Simulation summary

[HSE06+D3(BJ)] monoclinic ordered InAl0.5Ga0.5O3 in Cm (remark: doubtful: it includes the strain energy of another functional's geometry): mixing energy relative to InGaO3 and InAlO3 in the Cmc21 structure = 2.170 meV atom⁻¹